Calculations on the N_O–Ti_Zr complex in monoclinic zirconia [P2_1/c, No. 14] with r2SCAN yield a (3+/4+) charge transition level above the VBM of 0.37 eV, a (2+/3+) charge transition level above the VBM of 1.00 eV, a (1-/2+) charge transition level above the VBM of 1.24 eV and a (2-/1-) charge transition level above the VBM of 3.73 eV.
With r2SCAN, we obtain for the Nb_Sn–Sb_Sn complex in cassiterite (tin dioxide) (remark: at or just beyond a band edge in HSE06) a (0/1+) charge transition level above the VBM of 2.18 eV.
Calculations on interstitial O in Pr2(HPO3)3·H2O [P21/c] with HSE06 (remark: 4f levels left out) yield a (2-/1-) charge transition level above the VBM of 3.98 eV and a (2-/1-) charge transition level below the CBM of 3.45 eV.
With r2SCAN+rVV10, we obtain for a configurationally random alloy of GexPb1−xSe (x = 0.938) [Pnma, No. 62] a formation energy of -0.24 eV per atom.
With r2SCAN+U, we obtain for Ca6MoO8(001) [I4/mmm, No. 139] (Ca2MoO4-terminated, with O beneath, from the bulk band edges) a valence band maximum below the vacuum level of 3.24 eV.
With r2SCAN+rVV10, we obtain for Ca3AsCl3 [Pm-3m, No. 221] a hull distance of 0.0 meV atom⁻¹, an atomization energy per atom of 4.31 eV per atom and a density of 2.68 g/cm^3.
With r2SCAN with HSE06 band edges, we obtain for the Te_As defect in MgAs2 [I4_122, No. 98] a (0/1+) charge transition level above the VBM of 1.36 eV and a (0/1+) charge transition level below the CBM of 0.13 eV.
Calculations on α-NbPd3(001) (NbPd-terminated, with 2 Pd beneath) with r2SCAN yield an E_vac − EF of 4.68 eV.
With HSE06, we obtain for α-manganese sulfate(110) (O-terminated, with S and 2 O beneath, from the bulk band edges) a CBM depth below vacuum of 4.14 eV.
Calculations on the Se_i defect in beta-NaFeO2-type lithium indium diselenide with r2SCAN+rVV10 with HSE06 band edges yield a zero-phonon line for electron capture in charge state +1 of 2.10 eV, a reorganisation energy λ for electron capture by a centre of charge +1 of 0.46 eV, an Eem (radiative e⁻ capture, initial charge +1) of 1.64 eV and a luminescence band width at 300 K for capture of an electron by the defect with charge +1 of 0.38 eV.
Calculations on Te vacancy in Mg4TeSe2S [P-4m2] with r2SCAN+rVV10 with HSE06 band edges yield a luminescence band width at 300 K for capture of an electron by the defect with charge +1 of 0.52 eV.
Calculations on La6BO6N3(100) [Cmcm, No. 63] (La6BO6N3-terminated, with La6BO6N3 beneath, from the bulk band edges) with r2SCAN yield a CBM depth below vacuum of 1.78 eV.